compound & case & method & remark & result \\
\hline
gaseous MoCl4(OiPr) & name: tetrachloro(isopropoxo)molybdenum & G0W0@ωB97X-D3(BJ)//ωB97X-D3(BJ) & not checked against measurements & binding energy of the occupied level numbered 25 from the HOMO, degenerate sets counted once 23.6 eV; binding energy of the occupied level numbered 26 from the HOMO, degenerate sets counted once 24.2 eV; binding energy of the occupied level numbered 27 from the HOMO, degenerate sets counted once 24.9 eV; binding energy of the occupied level numbered 28 from the HOMO, degenerate sets counted once 25.7 eV; binding energy of the occupied level numbered 29 from the HOMO, degenerate sets counted once 32.0 eV \\
gaseous Ir(acac)(C2H4) & name: (acetylacetonato)(ethylene)iridium & G0W0@ωB97X-D3(BJ)//ωB97X-D3(BJ) & not checked against measurements & binding energy of the occupied level numbered 25 from the HOMO, degenerate sets counted once 22.8 eV; binding energy of the occupied level numbered 26 from the HOMO, degenerate sets counted once 23.9 eV; binding energy of the occupied level numbered 27 from the HOMO, degenerate sets counted once 24.9 eV; binding energy of the occupied level numbered 28 from the HOMO, degenerate sets counted once 31.8 eV \\